Simulation summary

BaSbBiO6 [P312, No. 149] by DFT (r2SCAN) (remark: doubtful) => hole mass (harmonic mean over directions) 5.186 m_e
NbOIBr [P1, No. 1] by rVV10 (remark: doubtful) => hole mass (harmonic mean over directions) 5.192 m_e
MgCdZnS3 [Cm, No. 8] by PBEsol+U => hole mass (harmonic mean over directions) 0.467 m_e
InAl3As2Sb2 [Pm] by DFT (r2SCAN) => hole mass (harmonic mean over directions) 0.222 m_e, highest zone-centre vibration of the computed cell 354.4 cm⁻¹
Tl2PdHgI6 [C2/m, No. 12] by DFT-PBEsol => hole mass (harmonic mean over directions) 0.704 m_e, shear modulus (Hill average) 5.47 GPa, Young's modulus (Hill average) 14.46 GPa, Poisson's ratio (Hill average) 0.322, longitudinal speed of sound in a polycrystal 1.772 km/s
SnSi4C5 [Imm2, No. 44] by vdW-DF3-opt1 => hole mass (harmonic mean over directions) 0.590 m_e
LaInSe2 [R3m, No. 160] by DFT (LDA) => hole mass (harmonic mean over directions) 0.291 m_e
Na2CdThTe4 [P2/m] by DFT-PBEsol (remark: doubtful) => hole mass (harmonic mean over directions) 0.616 m_e
ZnGeSe2 [P3m1, No. 156] by r2SCAN+rVV10 => hole mass (harmonic mean over directions) 0.572 m_e
Sr3Sc4O9 [R3, No. 146] by DFT-PBEsol (remark: doubtful) => hole mass (harmonic mean over directions) 1.594 m_e
Cs2KOI [P4/mmm] by TM => hole mass (harmonic mean over directions) 0.863 m_e
LuGa4N5 [I4/m, No. 87] by r2SCAN+D3(BJ)-ATM => hole mass (harmonic mean over directions) 0.454 m_e